{"compound": "GeSe", "space_group": "F-43m", "expt.": "GeSe (orthorhombic distorted rocksalt, Pnma): band gap = 1.1 eV", "method": "revTPSS", "calculated VBM–CBM gap [eV]": 0.00}
{"compound": "TiZrSi2", "space_group": "Pmmm", "method": "RPBE", "formation energy from the elements [eV atom⁻¹]": -0.49}
{"compound": "Mo2V3N5", "space_group": "R-3m", "method": "PET-OMat-S (machine-learned potential)", "bulk elastic modulus [GPa]": 290}
{"compound": "CoAsO3", "space_group": "R3c", "method": "PBEsol", "remark": "doubtful: the gap is so narrow that the bands may be crossed or inverted", "calculated min. direct gap [eV]": 0.387}
{"compound": "Na3BrI2", "space_group": "P-3m1", "system": "+2% (0001) biaxial strain", "method": "PBE", "V/N [A^3/atom]": 32.8}
{"compound": "W2MoS6O3", "space_group": "Cmmm", "system": "at 1 GPa", "method": "r2SCAN", "N(E) within ~0.4 eV of EF [states/eV per atom]": 0.250}
{"compound": "InHgPt", "space_group": "P3m1", "system": "P3m1 ordering, 33% unlike pairs", "method": "PET-MAD-S 1.6 (machine-learned potential)", "formation energy from the elements [eV atom⁻¹]": -0.32}
{"compound": "B2NP", "space_group": "R3m", "system": "Pm ordering, 50% unlike pairs", "method": "PET-OMat-S (machine-learned potential)", "V/N [A^3/atom]": 8.8}
{"compound": "Ag6InSn", "space_group": "P4/mmm", "method": "LDA", "remark": "doubtful: it includes the strain energy of another functional's geometry", "formation energy from the elements [eV atom⁻¹]": 0.02}
{"compound": "Co6TiGe6", "space_group": "P6/mmm", "method": "LDA", "remark": "doubtful: it includes the strain energy of another functional's geometry", "formation energy from the elements [eV atom⁻¹]": -0.37}
{"compound": "Sr2RuZrO6", "space_group": "I4/m", "method": "PBE", "remark": "doubtful: it includes the strain energy of another functional's geometry", "formation energy from the elements [eV atom⁻¹]": -2.54}
{"compound": "WNbTaC3", "space_group": "P3m1", "method": "PBEsol", "remark": "doubtful: the k-mesh, or the interpolation on it, may be too coarse", "N(E) within ~0.2 eV of EF [states/eV per atom]": 0.394}